Calculated properties

1. CaAu<sub>5</sub> [F-43m], neutral oxygen interstitial (O<sub>i</sub>), 24 atoms/cell: DFT (PBEsol) greatest distance moved by any host atom 0.544 angstrom
2. InAlO3 [R32], neutral O interstitial, 40-atom cell: DFT (PBEsol) greatest distance moved by any host atom 0.722 angstrom
3. BaZrO3 [I4/mcm], neutral H interstitial, 30-atom cell: DFT (PBE) greatest distance moved by any host atom 0.329 angstrom
4. gray As [R-3m], neutral arsenic interstitial (As<sub>i</sub>), 32 atoms/cell: DFT (PBE) greatest distance moved by any host atom 1.417 angstrom
5. chalcopyrite MgSiN<sub>2</sub>, neutral vacancy on the nitrogen sublattice (V<sub>N</sub>), 32 atoms/cell: DFT (PBEsol) greatest distance moved by any host atom 0.134 angstrom
6. Ga<sub>2</sub>AlN<sub>3</sub> [P6<sub>3</sub>mc], neutral hydrogen interstitial (H<sub>i</sub>), 48 atoms/cell: DFT (PBEsol) greatest distance moved by any host atom 0.483 angstrom
7. monoclinic ZrO2 [P21/c], neutral Zr interstitial, 24-atom cell: DFT (PBE) greatest distance moved by any host atom 0.528 angstrom
8. Ni [Fm-3m], neutral C interstitial, 27-atom cell: DFT (LDA) greatest distance moved by any host atom 0.086 angstrom